| crystal | symmetry | system | functional | remark | result |
|---|---|---|---|---|---|
| Sc5Bi4Se | - | slab model of the (001) surface, ~15 Å thick, indexed on the ordered crystal's axes, outermost Bi replaced by In | hybrid DFT (HSE06) | - | calculated E_gap 0.00 eV |
| AgGa3Al | P63mc | (10-10) surface, 10.2 Å film | DFT-PBEsol | - | specific surface energy 0.78 J m⁻² |
| lead titanate | C2/c | Sn at the Pb position (site 2 of 2), on 1 of 8 sublattice sites | DFT-PBEsol | - | substitutional energy -0.22 eV |
| NbMn8Ru3 | P3m1 | neutral antisite Nb on the Mn sublattice (site 1 of 4), 36-atom supercell, referenced to the pure elements | DFT-PBEsol | - | defect formation enthalpy ΔHf 1.37 eV |
| SrAl2H2 | P-3m1 | (11-20) surface, 13.5 Å film | vdW-DF2 | - | density of states within about 0.2 eV of the Fermi energy 0.290 states/eV per atom |
| (11-20)-oriented CsCaSbBr6 surface | P312 | film 3.7 angstroms in thickness | optB88-vdW | - | ionisation energy 6.52 eV |
| Rb2Li4Ac2BiSb3 | Cm | - | hybrid DFT (HSE06) | - | formation energy -0.91 eV atom⁻¹ |
| FeCo5Ge3 | P63/mcm | - | PBEsol+DMFT | - | largest long-lived d-shell local moment in the paramagnetic state 2.383 Bohr magnetons; largest instantaneous d-shell magnetic moment 2.618 Bohr magnetons |
| In2Te5 | C2/m | sheet, 4 layers | r2SCAN+D3(BJ) | - | ionisation energy 5.10 eV |
| Pb7S4Se3 | P1 | As at the Se position (site 2 of 3), on 1 of 6 sublattice sites | hybrid DFT (HSE06) | - | calculated energy gap between occupied and unoccupied states 0.000 eV |
| GdPtSi | - | slab model of the (110) surface, thickness ≈ 7 Å | hybrid DFT (HSE06) | - | calculated E_gap 0.00 eV |
| AgBrCl | P21/m | sheet, 2 layers | rVV10 | - | work function φ 6.67 eV |
| Hf4O | Pm-3m | neutral O vacancy, 40-atom supercell | DFT (r2SCAN) | - | density of states within about 0.4 eV of the Fermi energy 0.736 states/eV per atom |
| Cu2MnGeSe4 | I-42m | - | DFT-PBEsol | - | lattice parameter along the a axis 5.610 angstrom; lattice constant c 10.98 angstrom |
| Ba3Fe2O5Te | P4/mmm | neutral O vacancy (site 1 of 2), 33-atom supercell, referenced to the pure elements | r2SCAN+rVV10 | not the ground state; doubtful: it includes the strain energy of another functional's geometry | defect formation enthalpy ΔHf 3.42 eV |
| RbMg4Sb3 | R-3m | neutral Rb interstitial, 32-atom supercell, referenced to the pure elements | DFT-PBEsol | - | defect formation enthalpy ΔHf 1.38 eV |
| In2Al5Sb7 | I-4m2 | - | hybrid DFT (HSE06) | - | calculated largest gap near EF 1.582 eV; calculated energy gap between occupied and unoccupied states 1.582 eV |
| Mg3HgZn4Te8 | P3m1 | Cu substituting for Zn (site 1 of 4), 1 in 12 | DFT (r2SCAN) | - | lattice parameter along the a axis 4.430 angstrom; lattice constant c 29.36 angstrom; ⟨dNN⟩ (dopant site, 4-fold coordination) 2.626 angstrom; relative change in mean atomic volume -0.591 % |
| Ag2ZnGeSe3Te | Amm2 | - | DFT (LDA) | doubtful: it includes the strain energy of another functional's geometry | formation energy -0.08 eV atom⁻¹ |
| LaRhPdSbAs | - | slab model of the (100) surface, ~9 Å thick, indexed on the ordered crystal's axes | hybrid DFT (HSE06) | - | calculated E_gap 0.00 eV |
| Sc6S5 | C2/m | neutral S interstitial, 33-atom supercell | DFT (LDA) | - | density of states within about 0.4 eV of the Fermi energy 0.532 states/eV per atom |
| Rb4K2AsP | C2/m | - | DFT (r2SCAN) | - | V/N 39.5 Å^3/atom |
| NaIrS2 | P-3m1 | (11-20) surface, 9.1 Å film | LAK | doubtful: it includes the strain energy of another functional's geometry | specific surface energy 1.13 J m⁻² |
| PdV2Te6 | C2/m | - | rVV10 | - | V/N 26.6 Å^3/atom |